First-principles data

At the DFT-LDA level, perovskite BaTiO3:Pb (6 Pb_Ba per 8 f.u.) (one special quasirandom structure relaxed to zero stress, space group P4mm, pseudocubic a ≤ b ≤ c) (remark: not checked against measurements) shows a lattice constant a of 3.881 Å, a lattice constant b of 3.881 Å, a lattice constant c of 4.018 Å, a volume per formula unit of 60.51 Å³ and a mean bond angle at the anions that join octahedra of 170.7 degrees.
At the GGA-PBEsol level, (Be, Ge)-codoped w-GaN with Be on 25% and Ge on 25% of cation sites (σ = 0, single SQS configuration, Ga24Be12Ge12N48) (remark: not checked against measurements) shows a lattice constant a of 3.082 Å and a lattice constant c of 5.025 Å.
At the GGA-PBEsol level, layered hexagonal ZnO alloyed with Na and Y (4.17% and 4.17% of the cation sublattice, respectively), flat layers imposed (σ = 0, single SQS configuration, Zn44Na2Y2O48) (remark: not checked against measurements) shows a lattice constant a of 3.447 Å and a lattice constant c of 4.505 Å.
At the GGA-PBEsol level, perovskite (SrTiO3)_8 containing 1 Sr-site Bi and 1 Ti-site Sc (one quasi-random cell, stress-free, space group R3, pseudocubic axes a ≤ b ≤ c) (remark: not checked against measurements) shows a lattice constant a of 3.920 Å, a lattice constant b of 3.920 Å, a lattice constant c of 3.920 Å, a volume per formula unit of 60.23 Å³, a mean bond angle at the anions that join octahedra of 164.2 degrees and a largest deviation of a cell angle from 90° of 0.1 degrees.
According to DFT-LDA, Pca2₁ ZrO2 with 6.25% Sn on the cation sites (film orientation (001), -2% biaxial strain, Zr30Sn2O64 simulation cell, one quasi-random structure) (remark: not checked against measurements) has a lattice constant a of 5.112 Å, a lattice constant b of 4.914 Å and a lattice constant c of 5.104 Å.
According to DFT-LDA, SrO:Be (rock salt, 2 Be_Sr in 16 f.u.) (one special quasirandom structure relaxed to zero stress, space group P-1, pseudocubic a ≤ b ≤ c) (remark: not checked against measurements) has a lattice constant a of 5.014 Å, a lattice constant b of 5.020 Å, a lattice constant c of 5.034 Å, a volume per formula unit of 31.62 Å³ and a largest deviation of a cell angle from 90° of 2.8 degrees.
At the r2SCAN+rVV10 level, polar orthorhombic (Pca21) ZrO2 with Zn on 3.12% of the cation sites and compensating vacancies on 1.56% of the O sites ((001) film at +2% biaxial strain, one quasi-random Zr31ZnO63 cell) (remark: not checked against measurements) shows a lattice constant a of 5.369 Å, a lattice constant b of 5.160 Å and a lattice constant c of 5.037 Å.
At the GGA-PBEsol level, rutile TiO2 with 1 Sb for Ti and 1 N for O in 16 formula units (lowest arrangement found, stress-free, space group Cm, the ideal rutile cell's axes a ≤ b) (remark: not checked against measurements) shows a lattice constant a of 4.604 Å, a lattice constant b of 4.604 Å, a lattice constant c of 2.960 Å, a volume per formula unit of 31.38 Å³ and a largest deviation of a cell angle from 90° of 0.2 degrees.
According to DFT-LDA, GaN in the sodium chloride structure with Ca occupying 18.8% of the cation positions and 6.25% of the N positions left vacant to balance the charge (σ = 0, single SQS configuration, Ga39Ca9N45) (remark: not checked against measurements) has a lattice constant a of 4.378 Å.
According to r²SCAN, In2O3 (indium oxide) (Ia-3) (bixbyite structure) has a lattice constant a of 10.159 Å. When In2O3 (Ia-3) is measured, a = 10.121 Å (cubic bixbyite, single crystal, melt-grown).
According to DFT-LDA, perovskite (BaZrO3)_8 containing 1 Zr-site Ga and 1 O-site F (lowest-energy config. found, stress = 0, SG P1, pseudocubic a ≤ b ≤ c) (remark: not checked against measurements; its symmetry isn't settled) has a lattice constant a of 4.106 Å, a lattice constant b of 4.107 Å, a lattice constant c of 4.162 Å, a volume per formula unit of 70.18 Å³ and a mean bond angle at the anions that join octahedra of 172.4 degrees.
According to r2SCAN+rVV10, cubic zinc-blende AlN with 4.17% of the cations substituted by B and 4.17% by Lu (σ = 0, single SQS configuration, Al44B2Lu2N48) (remark: not checked against measurements) has a lattice constant a of 4.367 Å.